Simulation summary

As4K6Mg3S12 (I-43d, no. 220) by r2SCAN, Reuss's bound at 300 K -> Reuss bulk modulus KR at room temperature (r2SCAN) 15.9 GPa